Computed values

MACE-MPA-0 (machine-learned potential) gives NaSe<sub>2</sub>Tb (R-3m) ((11-20)-plane biaxial strain: -3%) an energy difference ΔE with respect to the unstrained lattice of 12.17 meV atom⁻¹ and a mean in-plane stress σ<sub>∥</sub> (positive = tensile) of -2.595 GPa.
GFN1-xTB (tight binding) gives tungsten trisulfide (Pm-3m) (-0.5% strain applied along the [111] axis) (remark: doubtful: the k-mesh, or the interpolation on it, may be too coarse) an energy difference ΔE with respect to the unstrained lattice of 0.136 meV atom⁻¹ and a uniaxial stress (+ tensile, − compressive) of -0.359 GPa.
vdW-DF-C09 gives 2H-cuprous aluminate (+1.6% strain applied along the [11-20] axis) an energy difference ΔE with respect to the unstrained lattice of 2.180 meV atom⁻¹ and a uniaxial stress (+ tensile, − compressive) of 4.339 GPa.
PET-MAD-S 1.6 (machine-learned potential) gives Ga<sub>5</sub>LuNi (P4/mmm) (+4.5% (001) biaxial strain, out-of-plane dimension fixed) an energy difference ΔE with respect to the unstrained lattice of 35.27 meV atom⁻¹ and a mean in-plane stress σ<sub>∥</sub> (positive = tensile) of 6.875 GPa.
r2SCAN gives BaO<sub>6</sub>SrTiZr (F-43m) (+3% strain applied along the [001] axis) an energy difference ΔE with respect to the unstrained lattice of 9.348 meV atom⁻¹ and a uniaxial stress (+ tensile, − compressive) of 7.347 GPa.
PET-OMAD-S (machine-learned potential) predicts that Sr2AlNbO6 (Fm-3m) (+1.2% uniaxial strain along [111]) has an energy difference ΔE with respect to the unstrained lattice of 1.428 meV atom⁻¹ and a uniaxial stress (+ tensile, − compressive) of 3.233 GPa.
PET-OMat-S (machine-learned potential) gives yttrium chromite (Pnma) (+0.8% strain applied along the [100] axis) (remark: not the ground state) an energy difference ΔE with respect to the unstrained lattice of 0.524 meV atom⁻¹ and a uniaxial stress (+ tensile, − compressive) of 1.825 GPa.
PET-OMat-S (machine-learned potential) predicts that GeNi<sub>4</sub>Si<sub>3</sub>Ti<sub>4</sub> (Pm) (+1% strain applied along the [100] axis) has an energy difference ΔE with respect to the unstrained lattice of 0.722 meV atom⁻¹ and a uniaxial stress (+ tensile, − compressive) of 1.735 GPa.
MACE-MPA-0+D3(BJ) (machine-learned potential) predicts that CdMg<sub>2</sub>O<sub>6</sub>Sn<sub>3</sub> (Cm) (under +2.25% shear between [100] and [010]) has an energy difference ΔE with respect to the unstrained lattice of 0.249 meV atom⁻¹ and a tangential stress of 0.201 GPa.
PET-OMat-S (machine-learned potential) predicts that Hg<sub>6</sub>S<sub>4</sub>SeTe (P3m1) (-1% strain applied along the [11-20] axis) has an energy difference ΔE with respect to the unstrained lattice of 0.349 meV atom⁻¹ and a uniaxial stress (+ tensile, − compressive) of -0.386 GPa.
r2SCAN predicts that Ba<sub>5</sub>O<sub>14</sub>SrTi<sub>4</sub> (Amm2) (+1% strain applied along the [001] axis) has an energy difference ΔE with respect to the unstrained lattice of 0.584 meV atom⁻¹ and a uniaxial stress (+ tensile, − compressive) of 1.601 GPa.
MEAM (force field) predicts that Ti2Pt3 (Cmcm) (+1.6% uniaxial strain along [001]) has an energy difference ΔE with respect to the unstrained lattice of 3.018 meV atom⁻¹ and a uniaxial stress (+ tensile, − compressive) of 3.845 GPa.
EAM (force field) predicts that W3Pt (Pm-3n) (+2% biaxial strain in the (001) plane, other dimensions held) has an energy difference ΔE with respect to the unstrained lattice of 27.90 meV atom⁻¹ and a mean in-plane stress σ<sub>∥</sub> (positive = tensile) of 13.20 GPa.
PBEsol gives InGa4P3Sb2 (Imm2) (+0.8% uniaxial strain along [001]) an energy difference ΔE with respect to the unstrained lattice of 0.306 meV atom⁻¹ and a uniaxial stress (+ tensile, − compressive) of 0.558 GPa.
PBEsol predicts that vacancy-ordered double perovskite Br<sub>6</sub>Rb<sub>2</sub>Se (Fm-3m) (-2.4% strain applied along the [111] axis) has an energy difference ΔE with respect to the unstrained lattice of 1.435 meV atom⁻¹ and a uniaxial stress (+ tensile, − compressive) of -0.589 GPa.
PBEsol gives IrO<sub>6</sub>RbSb (P312) (under +5.4% shear between [11-20] and [0001]) (remark: doubtful) an energy difference ΔE with respect to the unstrained lattice of 1.685 meV atom⁻¹ and a tangential stress of 0.567 GPa.